DFT results

- Y- and Ta-codoped o-ZrO2 (Pca2₁), Y at 6.25% and Ta at 6.25% of the cation sublattice, film orientation (001), -2% biaxial strain, Zr28Y2Ta2O64 simulation cell, one quasi-random structure: r²SCAN+rVV10 (remark: not checked against measurements) lattice parameter a 5.168 Å, lattice parameter b 4.967 Å, cell length c 5.161 Å